First-principles data

[DFT-HSE06] SiO2/GaN (polar faces), O atom (bonded to 4 Ga at 1.91 to 2.08 Å; 0.2 Å from the defect's centre; 1.4 Å into the GaN from the interface at the Ga face (0001) of GaN) at an N vacancy (charge +3; 1.3 Å into the GaN from the interface at the Ga face (0001) of GaN) in a stack (remark: one small model of the interface; includes a wider rearrangement of the stack; atoms move off their sites): intrinsic-atomic-orbital (IAO) charge of O (ground state) = -0.71 e
[DFT-HSE06] amorphous Al2O3 on an amorphous SiO2 substrate, O atom (bonded to 3 Si at 1.70 to 1.81 Å; 3.6 Å from the defect's centre; 3.6 Å into the amorphous SiO2 from the interface) at an O vacancy (charge +2; 2.9 Å into the amorphous SiO2 from the interface) in a stack (remark: one small model of the interface): intrinsic-atomic-orbital (IAO) charge of O (ground state) = -0.85 e
[DFT-HSE06] amorphous Al2O3 on an amorphous InGa3Zn2O8 substrate, O atom (bonded to 1 Al at 1.77 Å, 1 Zn at 1.94 Å and 1 In at 2.14 Å; 2.5 Å from the defect's centre; 1.8 Å into the amorphous InGa3Zn2O8 from the interface) at N on O's site with added H (charge 0; 1.0 Å into the amorphous InGa3Zn2O8 from the interface) in a stack (remark: one small model of the interface): intrinsic-atomic-orbital (IAO) charge of O (ground state) = -1.03 e
[DFT-HSE06] amorphous HfO2 on amorphous InGa3Zn2O8, O atom (bonded to 1 N at 1.23 Å and 1 Hf at 2.35 Å with an angle of 115°; bonded to the added N; 0.1 Å into the amorphous HfO2 from the interface) at an O vacancy with added N (charge +3; spin moment 2 μB; 0.1 Å into the amorphous HfO2 from the interface) in a stack (remark: one small model of the interface; includes a wider rearrangement of the stack; atoms move off their sites): intrinsic-atomic-orbital (IAO) charge of O (ground state) = -0.22 e
[DFT-HSE06] SiO2 on 4H-SiC(0001) and (000-1), O atom (bonded to 2 Si at 1.63 to 1.66 Å with an angle of 164°; 3.5 Å from the defect's centre; 1.0 Å into the amorphous SiO2 from the interface at the Si face (0001) of 4H-SiC) at an O vacancy with added F (charge 0; spin moment 1 μB; 1.0 Å into the amorphous SiO2 from the interface at the Si face (0001) of 4H-SiC) in a stack (remark: one small model of the interface): intrinsic-atomic-orbital (IAO) charge of O (ground state) = -0.90 e
[DFT-HSE06] amorphous HfO2 on an amorphous InGaZn4O7 substrate, O atom (bonded to 1 H at 1.00 Å, 1 Zn at 1.99 Å and 1 In at 2.08 Å; bonded to the added H; 2.1 Å into the amorphous InGaZn4O7 from the interface) at N on O's site with added H (charge +6; 4.0 Å into the amorphous InGaZn4O7 from the interface) in a stack (remark: one small model of the interface; includes a wider rearrangement of the stack; an unsure alignment; atoms move off their sites): intrinsic-atomic-orbital (IAO) charge of O (ground state) = -0.96 e
[DFT-HSE06] amorphous HfO2 on an amorphous Al2O3 substrate, O atom (bonded to 1 Al at 1.74 Å and 2 Hf at 2.09 to 2.32 Å; 2.6 Å from the defect's centre; 1.0 Å into the amorphous HfO2 from the interface) at an O vacancy with added H (charge -1; 0.3 Å into the amorphous HfO2 from the interface) in a stack (remark: one small model of the interface; includes a wider rearrangement of the stack): intrinsic-atomic-orbital (IAO) charge of O (ground state) = -0.87 e
[HSE06 on HSE06+D3(BJ) geometries] amorphous HfO2/monolayer WSe2 stack, O atom (bonded to 3 Hf at 2.09 to 2.19 Å; 3.1 Å from the defect's centre; 4.6 Å into the amorphous HfO2 from the interface) at an O vacancy (charge +2; 6.4 Å into the amorphous HfO2 from the interface) in a stack (remark: one small model of the interface; includes a wider rearrangement of the stack; an unsure alignment; atoms move off their sites; the defect has rebonded away from its first site): intrinsic-atomic-orbital (IAO) charge of O (ground state) = -0.82 e
[DFT-HSE06] a-SiO2/(001) β-Ga2O3 heterostructure, O atom (bonded to 2 Si at 1.62 to 1.63 Å with an angle of 130°; 6.2 Å into the amorphous SiO2 from the interface) in a stack (remark: one small model of the interface): intrinsic-atomic-orbital (IAO) charge of O (ground state) = -0.93 e
[HSE06 on HSE06+D3(BJ) geometries] amorphous Al2O3/monolayer WSe2 stack, O atom (bonded to 1 H at 0.96 Å and 1 Al at 1.76 Å with an angle of 111°; 2.9 Å from the defect's centre; 0.9 Å into the amorphous Al2O3 from the interface) at an O dangling bond (backed by one Al) (charge -1; 1.7 Å into the amorphous Al2O3 from the interface) in a stack (remark: one small model of the interface; includes a wider rearrangement of the stack; a bond of the stack has broken; the defect has rebonded away from its first site): intrinsic-atomic-orbital (IAO) charge of O (ground state) = -0.89 e
[DFT-HSE06] amorphous ZrO2 on an amorphous Al2O3 substrate, O atom (bonded to 3 Al at 1.74 to 1.85 Å; 2.4 Å from the defect's centre; 3.0 Å into the amorphous Al2O3 from the interface) at an O vacancy (charge 0; 2.0 Å into the amorphous Al2O3 from the interface) in a stack (remark: one small model of the interface): intrinsic-atomic-orbital (IAO) charge of O (ground state) = -0.90 e
[DFT-HSE06] amorphous Al2O3 on an amorphous InGaZnO4 substrate, O atom (bonded to 1 Al at 1.81 Å and 2 Ga at 1.88 to 1.94 Å; 4.5 Å from the defect's centre; 0.1 Å into the amorphous Al2O3 from the interface) at an O vacancy (charge +2; 0.2 Å into the amorphous InGaZnO4 from the interface) in a stack (remark: one small model of the interface; includes a wider rearrangement of the stack): intrinsic-atomic-orbital (IAO) charge of O (ground state) = -0.84 e
[DFT-HSE06] (001)-oriented monoclinic HfO2 on amorphous SiO2, O atom (bonded to 1 Si at 1.80 Å and 2 Hf at 2.03 to 2.12 Å; 3.4 Å from the defect's centre; at the interface) at an O vacancy (charge -2; 3.4 Å into the monoclinic HfO2 from the interface) in a stack (remark: one small model of the interface): intrinsic-atomic-orbital (IAO) charge of O (ground state) = -0.77 e
[DFT-HSE06] amorphous Al2O3 on an amorphous InGaZn4O7 substrate, O atom (bonded to 1 H at 0.99 Å and 2 Al at 1.78 to 1.85 Å; bonded to the added H; 2.4 Å into the amorphous Al2O3 from the interface) at an O vacancy with added H (charge +3; 2.6 Å into the amorphous Al2O3 from the interface) in a stack (remark: one small model of the interface; includes a wider rearrangement of the stack; atoms move off their sites; the passivant doesn't stay bonded at the defect): intrinsic-atomic-orbital (IAO) charge of O (ground state) = -0.79 e
[DFT-HSE06] SiO2 on (111) silicon (model 2), O atom (bonded to 3 Si at 1.75 to 1.89 Å; 1.8 Å from the defect's centre; 1.4 Å into the amorphous SiO2 from the interface) at a Si dangling bond (backed by three O) (charge +1; 1.0 Å into the amorphous SiO2 from the interface) in a stack (remark: one small model of the interface): intrinsic-atomic-orbital (IAO) charge of O (ground state) = -0.82 e
[HSE06 on HSE06+D3(BJ) geometries] amorphous HfO2/monolayer WS2 stack, O atom (bonded to 4 Hf at 2.08 to 2.41 Å; 4.6 Å from the defect's centre; 5.2 Å into the amorphous HfO2 from the other interface) at an O vacancy (charge +2; 4.2 Å into the amorphous HfO2 from the interface) in a stack (remark: one small model of the interface): intrinsic-atomic-orbital (IAO) charge of O (ground state) = -0.80 e